DFT results

Within LDA, Au substituting for Cd in CdGe2O5 [P-1] (substituted fraction x = 1/4) is found to have a net spin magnetisation per cell of 1 μB and a highest spin magnetic moment among all atomic sites of 0.495 μB.